Simulation summary

Sc3TeS (P21/m, monoclinic) by the Boltzmann equation for a metal (on r²SCAN's electron-phonon coupling, with PBEsol's spin-orbit correction) → electron mean free path λ at 300 K (r2SCAN, with any SOC correction) 3.4 nm, intrinsic (phonon-limited) resistivity ρ_e-ph at T = 300 K (r²SCAN plus SOC correction, if any) 79.97 μΩ-cm, r2SCAN square-wire resistivity ρ (w = 8 nm, T = 300 K, any SOC correction included) 70.9 μΩ-cm, τ_Drude (300 K, r2SCAN, SOC-corrected where applicable) 11.8 fs, ratio of the largest to the smallest principal resistivity 2.32, phonon contribution to the resistivity at T = 300 K along the best-conducting axis 56.53 μΩ-cm
Y2N (R-3m, rhombohedral) by phonons alone in r²SCAN, at 300 K → electron mean free path λ at 300 K (r2SCAN, with any SOC correction) 3.8 nm, intrinsic (phonon-limited) resistivity ρ_e-ph at T = 300 K (r²SCAN plus SOC correction, if any) 45.53 μΩ-cm
Sc4TaN5 (Immm) by the Boltzmann equation for a metal (on r²SCAN's electron-phonon coupling, with PBEsol's spin-orbit correction) → electron mean free path λ at 300 K (r2SCAN, with any SOC correction) 5.1 nm, electron-phonon resistivity ρ_e-ph at T = 300 K 48.06 μΩ-cm, r2SCAN square-wire resistivity ρ (w = 8 nm, T = 300 K, any SOC correction included) 37.7 μΩ-cm, τ_Drude (300 K, r2SCAN, SOC-corrected where applicable) 5.1 fs, ρ_max/ρ_min over directions (r2SCAN, SOC-corrected where applicable) 3.72, phonon-limited resistivity at 300 K along the most conductive direction (r2SCAN, with any spin-orbit correction) 30.86 μΩ-cm
RuRh3In4 (R3) by phonons alone in r²SCAN, at 300 K → electron mean free path λ at 300 K (r2SCAN, with any SOC correction) 4.0 nm, intrinsic (phonon-limited) resistivity ρ_e-ph at T = 300 K (r²SCAN plus SOC correction, if any) 52.25 μΩ-cm
ScZrPd6 (I4mm, tetragonal) by phonons alone in r²SCAN, at 300 K → electron mean free path λ at 300 K (r2SCAN, with any SOC correction) 15.1 nm, intrinsic (phonon-limited) resistivity ρ_e-ph at T = 300 K (r²SCAN plus SOC correction, if any) 16.10 μΩ-cm
MgRhIn (Fdd2, orthorhombic) by phonons alone in r²SCAN, at 300 K → electron mean free path λ at 300 K (r2SCAN, with any SOC correction) 13.3 nm, intrinsic (phonon-limited) resistivity ρ_e-ph at T = 300 K (r²SCAN plus SOC correction, if any) 23.13 μΩ-cm
Sc5AsTe5 (C2/m) by the Boltzmann equation for a metal (on r²SCAN's electron-phonon coupling, with PBEsol's spin-orbit correction) → electron mean free path λ at 300 K (r2SCAN, with any SOC correction) 6.7 nm, intrinsic (phonon-limited) resistivity ρ_e-ph at T = 300 K (r²SCAN plus SOC correction, if any) 40.32 μΩ-cm, r2SCAN square-wire resistivity ρ (w = 8 nm, T = 300 K, any SOC correction included) 54.4 μΩ-cm, τ_Drude (300 K, r2SCAN, SOC-corrected where applicable) 13.7 fs, ratio of the largest to the smallest principal resistivity 1.34, phonon contribution to the resistivity at T = 300 K along the best-conducting axis 35.86 μΩ-cm
rocksalt indium phosphide by phonons alone in r²SCAN, at 300 K → electron mean free path λ at 300 K (r2SCAN, with any SOC correction) 2.9 nm, intrinsic (phonon-limited) resistivity ρ_e-ph at T = 300 K (r²SCAN plus SOC correction, if any) 40.39 μΩ-cm